Calculated properties

Formula & Space group & System & Functional & Remark & Result \\
\hline
bare Ir(111) & - & band of the rock of CH3 bonded to Ir (2 modes per cell) at the reacting site before the step Me* → CH2* + H* (earlier: Me is adsorbed alone), 1.0 nm² cell & DFT (PBEsol) & not checked against measurements & IR intensity per cell from the dynamic dipole normal to the surface 0.0 km/mol \\
Ni at the Ir/TaN coincidence phase boundary, (111) plane of Ir against the Ta-terminated (0001) plane of WC-type TaN & - & one solute atom per 1.02 nm², with TaN strained 2.7% and 2.7% to fit a 16:13 surface-cell match at 13.9° rotation & DFT (PBEsol) & not checked against measurements; an idealized interface, with no sites tried inside the TaN & segregation energy at the most stable site, relative to a substitutional site in bulk Ir (negative = favorable segregation) -0.38 eV \\
first intermediate in the aqueous cleavage of the Si-C bond of SiF3-CH2NH2 (a cluster model of a low-k film, as made or after a plasma) by HF2⁻ & - & 3 further explicit waters, etchant at 1 mol/L, associative path; at this point: adduct & B3LYP-D4/C-PCM & - & interatomic distance r(Si-C) for the bond to the departing group 1.890 Å \\
amorphous InGaZnO₄ slab bearing 6.9 OH per square nanometer of surface & - & band of the bend of OH bonded to Ga and W (the lower in wavenumber of 2 such; one mode per cell) at the reacting site before the step O-WF5* + H2O → O-WF4(OH)* + HF (earlier: WF6 binds at O-H and loses F as HF), supercell cross-section 1.2 nm² & r2SCAN+rVV10 & not checked against measurements; one small patch, and a learned potential made the glass & IR intensity per cell from the dynamic dipole normal to the surface 15 km/mol \\
free-standing monolayer h-BN with a 21.8° tilt boundary of pentagons and heptagons, with N-N bonds & - & in a 96-atom periodic cell of the sheet & r2SCAN+rVV10 & - & M_tot (spin) 0.00 Bohr magnetons; radius of the widest straight channel through the sheet (to the nuclei) 1.57 Å; out-of-plane buckling 2.19 Å \\
cubic AlN & F4̄3m & under [110] uniaxial tensile stress & RPBE & the same calculation in r2SCAN missed its lab check & ideal strength in tension (first peak of the true stress vs. strain curve) 30.0 GPa \\
hydroxylated monoclinic-phase ZrO₂(001) at 7.5 bridging OH per nm² & - & reaction O-H* + O-Zr(C5H5)(NMe2)2* → (O)2Zr(C5H5)(NMe2)* + HNMe2 (later ligand exchange; following O-H* + ZrCp(NMe2)3 → O-Zr(C5H5)(NMe2)2* + HNMe2; the grafted Zr is bonded to two O and one OH of the surface), slab area 1.07 nm² per cell & r2SCAN+rVV10 & - & computed initial band gap E_g of the thin slab with its surface states 3.05 eV; computed gap between the highest occupied and lowest unoccupied levels of the reacted thin slab (surface states included, any gaseous product removed) 3.15 eV \\
vitreous In₂O₃ & - & reaction In-O + CH3OH → In-OCH3 + H-O of one molecule with one In-O bond, one reaction site selected for a low transition state, bond length 2.24 Å, 5 O on the attacked In, 4 In on the leaving O, angles to that bond at O of 97°, 101° and 135° & PBE0-D3(BJ) on r2SCAN+rVV10 geometries & the same calculation in r2SCAN+rVV10 missed its lab check on reaction energies; a learned potential made the glass; other bonds change too; the search is unsure in glasses with a metal; the molecule falls apart with no barrier & ΔE_rxn (vs. free molecule + empty glass, negative = favourable) 1.51 eV \\